Simulation summary

PBEsol ΔSCF on r2SCAN+rVV10 geometries predicts that a Xe atom (no bond to the surface) of reacted XeF2 (split into Xe (with no bond to the surface) and 2 × F (on Ti)) on NH/TiN(111) (1 ML, bulk-continuation N sites) (coverage 1.08 per nm²) (remark: its lab check passed, but had no case like this; an idealized termination; other products may be lower; the hole is probably overscreened in this small cell) has a Xe 3d5/2 BE (vs. EF, one-point calibration to experiment) of 671.65 eV.
PBEsol ΔSCF on r2SCAN+rVV10 geometries predicts that a Xe atom (no bond to the surface) of reacted XeF2 (split into Xe (with no bond to the surface) and 2 × F (on Mg)) on bare MgO(100) surface (coverage 0.71 per nm²) (remark: its lab check passed, but had no case like this; other products may be lower) has a Xe 3d5/2 core-level binding energy (CLBE, from the surface's pre-adsorption vacuum level, aligned to one measured peak) of 675.12 eV.